BaSrCa2Pt (P4/mmm), neutral Ca-on-Ba antisite, 30-atom cell, from the pure elements; r2SCAN+rVV10; ΔEf: -0.03 eV
NiAuTe4 (P2/m), neutral H at an interstitial site, 24-atom simulation cell, with respect to the elemental phases; PET-OMAD-S (machine-learned potential); ΔEf: 0.50 eV
In4Ga3P2As5 (R3m), neutral As vacancy (site 4 of 5), 42-atom cell, from the pure elements; SCAN+rVV10 (remark: doubtful: it includes the strain energy of another functional's geometry); ΔEf: 2.33 eV
Al5PSb4 (I-4), neutral Al vacancy (next to 1 P and 3 Sb), 40-atom cell, from the pure elements; PBEsol (remark: doubtful); ΔEf: 2.81 eV
Nb7Rh (R-3m), neutral Rh vacancy, 32-atom cell, Nb-rich; PBEsol; ΔEf: 2.85 eV
CuIrCl6 (C2/m), neutral Ir vacancy, 32-atom simulation cell, with respect to the elemental phases; optB88-vdW (remark: doubtful: it includes the strain energy of another functional's geometry); ΔEf: 3.77 eV
LaCo2B2 (I4/mmm), neutral O interstitial, 25-atom cell, from the pure elements; PBEsol; ΔEf: -3.99 eV
Mg4Ag3Ge (R-3m), neutral Ag vacancy (14-fold site), 32-atom cell, from the pure elements; OFR2 (remark: doubtful: it includes the strain energy of another functional's geometry); ΔEf: 0.39 eV
ordered Hf1.5Ti0.5N (Amm2), neutral Hf vacancy (site 1 of 2), 24-atom simulation cell, with respect to the elemental phases; PBEsol; ΔEf: 3.79 eV
NaAlP2S6 (Fdd2), neutral Na interstitial, 40-atom cell, from the pure elements; LDA (remark: doubtful: it includes the strain energy of another functional's geometry); ΔEf: -0.58 eV
CaPdGa11 (P-1), neutral Ga vacancy (10-fold site), 26-atom simulation cell, with respect to the elemental phases; r²SCAN (remark: doubtful); ΔEf: -0.26 eV
Mg5Ag2Zn (Pbam), neutral Ag vacancy, 32-atom cell, from the pure elements; PBEsol; ΔEf: 0.83 eV